First-principles data

Calculations on the (111) surface plane of body-centered cubic Nb (13.2 Å film) with r²SCAN yield an electronic density of states near the Fermi level (within about 0.2 eV) of 1.198 states/eV per atom.
Calculations on AgCrSeTe in R3m with GGA-PBEsol yield a net spin moment of 0.8 μB per atom.
With PBE+D3(BJ), we obtain for an isolated sheet of HfSSe in P21/m (1 layer) a directional harmonic mean hole mass ⟨1/mh*⟩⁻¹ of 0.208 m₀.
Calculations on Cd6Hg2MgZnSe10 in P1 with GGA-PBEsol yield a mean atomic volume of 27 Å^3/atom.
Calculations on the (10-10) surface plane of hexagonal Li3P in P63/mmc (14.6 Å film) with GGA-PBE yield a calculated band-gap energy of 0.4 eV.
With r2SCAN+D4, we obtain for the (11-20) surface plane of wurtzite MgTe in P63mc (9.2 Å film) an electron affinity χ of 2.8 eV.
With r²SCAN, we obtain for the (010) surface plane of LaCu2InO4 in C2/m (7.3 Å film) an ionization potential of 4.2 eV.
Calculations on a Ti-on-Ta substitution (Ti_{Ta}) in ordered Ta0.5Nb0.5P in Imm2 (1 in 9) with GGA-PBEsol yield a unit-cell edge length a of 3.300 Å, a cell parameter along the b axis of 3.318 Å, a lattice parameter c of 11.30 Å, an avg. dopant–NN distance (6 neighbors) of 2.496 Å and a lattice volume change on a per-atom basis of -0.131 %.
With DFT-LDA, we obtain for rock salt NbC an electronic density of states near the Fermi level (within about 0.2 eV) of 0.371 states/eV per atom and a mean Fermi velocity ⟨vF⟩ of 8.029 10⁵ m/s.
With GGA-PBEsol, we obtain for a neutral Mn vacancy in KMnBi in P4/nmm (24-atom cell) (remark: doubtful: the moment doesn't fit the electron count, so bands are partly filled on this k-mesh) a net spin magnetisation per cell of 4.186 μB and a largest on-site spin moment of 3.780 μB.
Calculations on the (010) surface plane of WMoGe2Si2 in Cm (9.8 Å film) with r²SCAN yield a work function φ of 4.8 eV.
With WC, we obtain for a neutral Lu vacancy in SrLuCuS3 in Cmcm (36-atom cell, from the pure elements) (remark: doubtful: it includes the strain energy of another functional's geometry) a formation enthalpy of 7.7 eV.
Calculations on HfV2C3 in Immm with GGA-PBE yield an electronic density of states near the Fermi level (within about 0.4 eV) of 0.472 states/eV per atom.
Calculations on the (110) surface plane of CrB-type ZrSi (14.0 Å film) with MACE-MPA-0 (machine-learned potential) yield a surface energy per unit area of 2.2 J/m².
Calculations on Sr2OsH6 in Fm-3m with GGA-PBE yield a me* of 0.77 m₀.
With GGA-PBEsol, we obtain for BaSrTe2O6 in Pm an average distance between Sr and its 7 nearest neighbours of 2.678 Å.
Calculations on the (010) surface plane of TaNbO5 in P21/m (3.8 Å film) with GGA-PBEsol yield an electron affinity χ of 4.0 eV.
With LAK, we obtain for nickeline (NiAs) in P63/mmc an electronic density of states near the Fermi level (within about 0.4 eV) of 0.464 states/eV per atom.
With PET-OMAD-S (machine-learned potential), we obtain for the (11-20) surface plane of ZnAl3C3 in R3m (8.4 Å film) a surface energy per unit area of 1.9 J/m².
With DFT-LDA, we obtain for the (010) surface plane of ordered Ga0.25Al0.75As in Cm (4.0 Å film) an average nearest-neighbour interatomic distance of 2.382 Å, a slab thickness between the outermost nuclei of 2.505 Å and a minimum distance between any two atoms of 2.369 Å.
Calculations on a neutral Se vacancy in CuSe in P4/nmm (32-atom cell, Se-rich) with PET-OMat-S (machine-learned potential) (remark: doubtful: it includes the strain energy of another functional's geometry) yield a formation enthalpy of 1.0 eV.
With DFT-LDA, we obtain for the (100) surface plane of TiMoN in I-4m2 (6.4 Å film) an electronic density of states near the Fermi level (within about 0.2 eV) of 0.887 states/eV per atom.
Calculations on a sheet of Janus SnSSe in P3m1 (4 layers) with PBE+D3 yield a me* of 0.36 m₀.
Experimentally, PtAl2 (Fm-3m) has a density of 7.963 g/cm³ (X-ray). With GGA-PBE, we obtain for PtAl2 in I4/mcm a unit-cell edge length a of 6.084 Å, a lattice parameter c of 5.330 Å, a volumetric mass density of 8.385 g/cm3, an average nearest-neighbour interatomic distance of 2.647 Å and a minimum distance between any two atoms of 2.647 Å.
Calculations on an isolated sheet of Zr3Se4S2 with PET-OMAD-S (machine-learned potential) yield a ΔHf of -1.4 eV atom⁻¹.
With DFT-LDA, we obtain for Cs2TeCl6 in Fm-3m a calculated Eg (direct) of 2.588 eV.
With GGA-PBEsol, we obtain for the (010) surface plane of ordered Hf0.2Zr0.8N in Immm (4.5 Å film) a work function φ of 2.8 eV.
With r²SCAN, we obtain for a Ba-on-Rb substitution (Ba_{Rb}) in vacancy-ordered double perovskite Rb2PdCl6 (1 in 8) a unit-cell edge length a of 9.867 Å, an avg. dopant–NN distance (12 neighbors) of 3.389 Å and a lattice volume change on a per-atom basis of -2.201 %.
With HSE, we obtain for the (11-20) surface plane of BaSrCuO2Br in R3m (4.1 Å film) a calculated Eg (direct) of 2.875 eV.
Calculations on the (100) surface plane of ordered Hf0.8Ti0.2C in C2/m (4.6 Å film) with GGA-PBEsol yield an electronic density of states near the Fermi level (within about 0.2 eV) of 0.808 states/eV per atom.
Calculations on a Ti-on-Hf substitution (Ti_{Hf}) in t-HfO2 (under +0.5% of biaxial strain in the (001) plane, 1 in 8) with GGA-PBEsol (remark: doubtful) yield a substitutional energy of 1.6 eV.
With GGA-PBEsol, we obtain for a neutral O monovacancy (V_{O}) (site 3 of 4) in BaSrTi2O6 in P4mm (30-atom cell) (remark: doubtful: the moment doesn't fit the electron count, so bands are partly filled on this k-mesh) a net spin magnetisation per cell of 0.849 μB and a largest on-site spin moment of 0.122 μB.